Simulation summary

ZrTiTe4 in Cmc21 was studied in PBE+D3(BJ), where its heat of formation equals -0.63 eV atom⁻¹. AlB7P8 in Imm2 was studied in MACE-MPA-0 (machine-learned potential) (remark: doubtful: it includes the strain energy of another functional's geometry), where its heat of formation equals 0.18 eV atom⁻¹. Within GGA-PBE, the vanadium platinum silicide VPt2Si3 in Pmc21, no. 26 (remark: doubtful: it includes the strain energy of another functional's geometry) is found to have a heat of formation of -0.60 eV atom⁻¹. Within PET-MAD-S 1.6 (machine-learned potential), KSrN in P42/mmc is found to have a heat of formation of 0.23 eV atom⁻¹. Ga2Al5 in C2/m was studied in GGA-PBEsol, where its heat of formation equals 0.01 eV atom⁻¹. A sheet of WMoS3Se was studied in PET-OMat-S (machine-learned potential), where its heat of formation equals -0.80 eV atom⁻¹. Within PET-MAD-S 1.6 (machine-learned potential), 4H-SiC (input structure: variant 2 in space group P63mc) is found to have a heat of formation of -0.34 eV atom⁻¹. As measured, it has a formation enthalpy of -66.6 kJ/mol (4H). In4PAs3 in Cm was studied in SevenNet-l3i5 (machine-learned potential), where its heat of formation equals -0.24 eV atom⁻¹.